| Compound | Symmetry | Theory | Result |
|---|---|---|---|
| HSb2Ti4 | I4/mmm, No. 139 | r2SCAN+rVV10 | density ρ 6.40 g/cm3; energy above the convex hull of competing phases -36 meV/atom; cohesive energy 4.55 eV/atom; Fermi-level density of states 0.50 per eV per atom |
| HfTi2 | P6/mmm, No. 191 | r2SCAN | density ρ 7.93 g/cm3; energy above the convex hull of competing phases -17 meV/atom; cohesive energy 5.26 eV/atom; Fermi-level density of states 0.57 per eV per atom |
| HgU2O7 | R-3m | r2SCAN+rVV10 | density ρ 10.21 g/cm3; energy above the convex hull of competing phases 24 meV/atom; cohesive energy 5.93 eV/atom |
| PdSbYb | Pnma, No. 62 | r2SCAN | density ρ 10.07 g/cm3; energy above the convex hull of competing phases -99 meV/atom; cohesive energy 3.96 eV/atom; Fermi-level density of states 0.91 per eV per atom |